Simulation summary

According to PBEsol+SOC, Rh₂V₅Ta (P-4m2) (under biaxial strain of +2% in the (001) plane) (remark: doubtful: the average over energy may be far from the value at the Fermi level itself, and can even change the other way) has a density of states within about 0.2 eV of the Fermi energy of 0.872 states/eV per atom. At the r2SCAN+SOC level, Au₂Ru₃Sc₆ (Immm) shows a formation energy per atom of -0.7 eV atom⁻¹. At the optB86b-vdW+SOC level, Cu₄HfSc₅ (P4/mmm) shows a density of states within about 0.2 eV of the Fermi energy of 0.841 states/eV per atom. At the rSCAN level, HgPb₃S₃Se (R3m) shows a hole conductivity effective mass (directional harmonic mean) of 0.595 m₀. At the AM05 level, PtCo₄Ti₃ (R-3m) shows a formation energy per atom of -0.5 eV atom⁻¹. According to MACE-MPA-0 (machine-learned potential), Pb₂Ge₃C (P3m1) has an atomic volume of 25 Å³ per atom. At the r2SCAN level, GaAl6P6Sb (R3m) shows a formation energy per atom of -0.6 eV atom⁻¹. At the HSE06 level, Al₂Co₃Se₆ (R3) shows a calculated band gap of 1.8 eV. In experiments on LiNbO3 (R3c), the band gap is 4.0 eV (approximate value). At the r2SCAN level, LN (P4mm) shows a calculated band gap of 2.4 eV. According to r2SCAN, Pd₉La₂Sr (R-3m) has an atomic volume of 19 Å³ per atom. According to PBEsol, Bi₂Zn₂Ba (I4/mmm) (remark: without LO-TO splitting) has a highest optical phonon frequency at Γ of 218 1/cm. According to MACE-MPA-0 (machine-learned potential), Cd7S2Se2Te3 (R-3m) has a frequency of the lowest Γ-point optical mode (negative values denote imaginary frequencies) of -43.01 1/cm.